Crystal; System; Functional; Remark; Arrhenius activation energy for reaction from the adsorbed state (250 °C) [eV]; log10 k_fwd (k_fwd in s⁻¹, adsorbed reactant) at 250 °C; log10 of the rate constant of the reverse reaction in s⁻¹ at 250 °C; lg(k_des/s⁻¹) for gaseous product desorption, T = 250 °C; log10 γ (γ = reaction probability per collision) at 250 °C
a-SiO2 (4.1 OH/nm²); "reaction C5H9O2* + H2 → tBuCOOH + H* at a full inhibitor layer of pivalic acid (bound by tBuCOOH + OH* → C5H9O2* + H2O; 2.8 per nm²), 1.45 nm² cell, gas at 10 Pa"; transition-state theory on optB88-vdW//r2SCAN+rVV10; "r2SCAN+rVV10 missed its lab check on layers' densities and losses; one patch of a glass that a learned potential made; the slab has a lower form"; 1.88; -8.3; 1.5; 11.0; -20.0